Computed values

crystal & space group & functional & formation energy [eV per atom] \\
\hline
Zn3SnSi2O8 & C2/m, No. 12 & r2SCAN meta-GGA & -1.99 \\